crystal & system & method & remark & result \\
\hline
pair of neutral Si and Cr atoms in vacuum & Φ = V/VC, with VC the bare-nucleus Coulomb repulsion, lowest electronic state found & scalar-relativistic r2SCAN & not checked against measurements & screening function φ(0.45 Å) 0.0891; screening function φ(0.5 Å) 0.0734; screening function φ(0.6 Å) 0.0521; screening function φ(0.7 Å) 0.0386; screening function φ(0.8 Å) 0.0281; screening function φ(0.9 Å) 0.0193 \\
pair of neutral Ga and W atoms in vacuum & Φ = V/VC, with VC the bare-nucleus Coulomb repulsion, lowest electronic state found & scalar-relativistic r2SCAN & not checked against measurements & screening function φ(0.8 Å) 0.0110; screening function φ(0.9 Å) 0.00746 \\
pair of neutral Cl and Pd atoms in vacuum & Φ = V/VC, with VC the bare-nucleus Coulomb repulsion, lowest electronic state found & scalar-relativistic r2SCAN & not checked against measurements & screening function φ(0.6 Å) 0.0434; screening function φ(0.7 Å) 0.0306; screening function φ(0.8 Å) 0.0208; screening function φ(0.9 Å) 0.0139; screening function φ(1 Å) 0.00935; screening function φ(1.1 Å) 0.00638 \\
an isolated pair of neutral Mg and Rh atoms & lowest electronic state found, the interaction energy over the bare nuclei's repulsion & scalar-relativistic r2SCAN & not checked against measurements & screening function φ(0.5 Å) 0.0670; screening function φ(0.6 Å) 0.0454; screening function φ(0.7 Å) 0.0319; screening function φ(0.8 Å) 0.0229; screening function φ(0.9 Å) 0.0164; screening function φ(1 Å) 0.0115 \\
pair of neutral In and I atoms in vacuum & Φ = V/VC, with VC the bare-nucleus Coulomb repulsion, lowest electronic state found & scalar-relativistic r2SCAN & not checked against measurements & screening function φ(2.4 Å) -0.000190 \\
pair of neutral He and Sc atoms in vacuum & Φ = V/VC, with VC the bare-nucleus Coulomb repulsion, lowest electronic state found & scalar-relativistic r2SCAN & not checked against measurements & screening function φ(0.05 Å) 0.708; screening function φ(0.07 Å) 0.632; screening function φ(0.1 Å) 0.538; screening function φ(0.125 Å) 0.476; screening function φ(0.15 Å) 0.426; screening function φ(0.2 Å) 0.350 \\
pair of neutral Be and B atoms in vacuum & Φ = V/VC, with VC the bare-nucleus Coulomb repulsion, lowest electronic state found & scalar-relativistic r2SCAN & not checked against measurements & screening function φ(1.2 Å) 0.0132; screening function φ(1.3 Å) 0.00486; screening function φ(1.4 Å) -0.00110; screening function φ(1.5 Å) -0.00510 \\
pair of neutral Se and Xe atoms in vacuum & Φ = V/VC, with VC the bare-nucleus Coulomb repulsion, lowest electronic state found & scalar-relativistic r2SCAN & not checked against measurements & screening function φ(2.2 Å) 0.000141; screening function φ(2.4 Å) 7.93e-05; screening function φ(2.6 Å) 7.12e-05; screening function φ(2.8 Å) 4.57e-05; screening function φ(3 Å) 2.01e-05; screening function φ(3.25 Å) 4.55e-06 \\
pair of neutral Cd and Xe atoms in vacuum & Φ = V/VC, with VC the bare-nucleus Coulomb repulsion, lowest electronic state found & scalar-relativistic r2SCAN & not checked against measurements & screening function φ(3.75 Å) 2.54e-06 \\
an isolated pair of neutral He and Cd atoms & lowest electronic state found, the interaction energy over the bare nuclei's repulsion & scalar-relativistic r2SCAN & not checked against measurements & screening function φ(0.3 Å) 0.184; screening function φ(0.35 Å) 0.148; screening function φ(0.4 Å) 0.119; screening function φ(0.45 Å) 0.0968; screening function φ(0.5 Å) 0.0793; screening function φ(0.6 Å) 0.0552 \\
pair of neutral N and Sr atoms in vacuum & Φ = V/VC, with VC the bare-nucleus Coulomb repulsion, lowest electronic state found & scalar-relativistic r2SCAN & not checked against measurements & screening function φ(1.6 Å) 7.14e-05; screening function φ(1.8 Å) -0.000664; screening function φ(2 Å) -0.000863 \\
pair of neutral S and Cu atoms in vacuum & Φ = V/VC, with VC the bare-nucleus Coulomb repulsion, lowest electronic state found & scalar-relativistic r2SCAN & not checked against measurements & screening function φ(1.8 Å) -0.000737 \\
an isolated pair of neutral Be and C atoms & lowest electronic state found, the interaction energy over the bare nuclei's repulsion & scalar-relativistic r2SCAN & not checked against measurements & screening function φ(0.6 Å) 0.0832; screening function φ(0.7 Å) 0.0634; screening function φ(0.8 Å) 0.0473; screening function φ(0.9 Å) 0.0334; screening function φ(1 Å) 0.0223; screening function φ(1.1 Å) 0.0112 \\
pair of neutral Fe and Nb atoms in vacuum & Φ = V/VC, with VC the bare-nucleus Coulomb repulsion, lowest electronic state found & scalar-relativistic r2SCAN & not checked against measurements & screening function φ(0.25 Å) 0.176; screening function φ(0.3 Å) 0.138; screening function φ(0.35 Å) 0.107; screening function φ(0.4 Å) 0.0855; screening function φ(0.45 Å) 0.0689; screening function φ(0.5 Å) 0.0558 \\
pair of neutral Sr and Re atoms in vacuum & Φ = V/VC, with VC the bare-nucleus Coulomb repulsion, lowest electronic state found & scalar-relativistic r2SCAN & not checked against measurements; lacks spin-orbit coupling, which matters here & screening function φ(1.1 Å) 0.00383; screening function φ(1.2 Å) 0.00265; screening function φ(1.3 Å) 0.00184; screening function φ(1.4 Å) 0.00126; screening function φ(1.5 Å) 0.000842; screening function φ(1.6 Å) 0.000555 \\
pair of neutral Si and Sn atoms in vacuum & Φ = V/VC, with VC the bare-nucleus Coulomb repulsion, lowest electronic state found & scalar-relativistic r2SCAN & not checked against measurements & screening function φ(1.3 Å) 0.00397; screening function φ(1.4 Å) 0.00280; screening function φ(1.5 Å) 0.00191; screening function φ(1.6 Å) 0.00122; screening function φ(1.8 Å) 0.000317; screening function φ(2 Å) -0.000216 \\
pair of neutral Br and W atoms in vacuum & Φ = V/VC, with VC the bare-nucleus Coulomb repulsion, lowest electronic state found & scalar-relativistic r2SCAN & not checked against measurements & screening function φ(0.8 Å) 0.0114; screening function φ(0.9 Å) 0.00792; screening function φ(1 Å) 0.00556 \\
an isolated pair of neutral Si and W atoms & lowest electronic state found, the interaction energy over the bare nuclei's repulsion & scalar-relativistic r2SCAN & not checked against measurements & screening function φ(0.6 Å) 0.0323; screening function φ(0.7 Å) 0.0222; screening function φ(0.8 Å) 0.0157 \\
pair of neutral He and Sb atoms in vacuum & Φ = V/VC, with VC the bare-nucleus Coulomb repulsion, lowest electronic state found & scalar-relativistic r2SCAN & not checked against measurements & screening function φ(0.8 Å) 0.0317; screening function φ(0.9 Å) 0.0227; screening function φ(1 Å) 0.0162; screening function φ(1.1 Å) 0.0117; screening function φ(1.2 Å) 0.00850; screening function φ(1.3 Å) 0.00635 \\
an isolated pair of neutral Si and Br atoms & lowest electronic state found, the interaction energy over the bare nuclei's repulsion & scalar-relativistic r2SCAN & not checked against measurements & screening function φ(1.8 Å) -0.000400; screening function φ(2 Å) -0.000985 \\
pair of neutral Cl and Rh atoms in vacuum & Φ = V/VC, with VC the bare-nucleus Coulomb repulsion, lowest electronic state found & scalar-relativistic r2SCAN & not checked against measurements & screening function φ(1.2 Å) 0.00422; screening function φ(1.3 Å) 0.00274; screening function φ(1.4 Å) 0.00169; screening function φ(1.5 Å) 0.000939; screening function φ(1.6 Å) 0.000397; screening function φ(1.8 Å) -0.000256 \\
pair of neutral V and Hf atoms in vacuum & Φ = V/VC, with VC the bare-nucleus Coulomb repulsion, lowest electronic state found & scalar-relativistic r2SCAN & not checked against measurements; r2SCAN's free V atom has a configuration that isn't the lowest in CCSD(T); lacks spin-orbit coupling, which matters here & screening function φ(1 Å) 0.00515; screening function φ(1.1 Å) 0.00342; screening function φ(1.2 Å) 0.00223; screening function φ(1.3 Å) 0.00140; screening function φ(1.4 Å) 0.000839; screening function φ(1.5 Å) 0.000458 \\
pair of neutral Rb and La atoms in vacuum & Φ = V/VC, with VC the bare-nucleus Coulomb repulsion, lowest electronic state found & scalar-relativistic r2SCAN & not checked against measurements & screening function φ(0.8 Å) 0.0159; screening function φ(0.9 Å) 0.0116; screening function φ(1 Å) 0.00864 \\
pair of neutral S and Hg atoms in vacuum & Φ = V/VC, with VC the bare-nucleus Coulomb repulsion, lowest electronic state found & scalar-relativistic r2SCAN & not checked against measurements & screening function φ(1.3 Å) 0.00258; screening function φ(1.4 Å) 0.00176; screening function φ(1.5 Å) 0.00117; screening function φ(1.6 Å) 0.000737; screening function φ(1.8 Å) 0.000225; screening function φ(2 Å) 1.79e-06 \\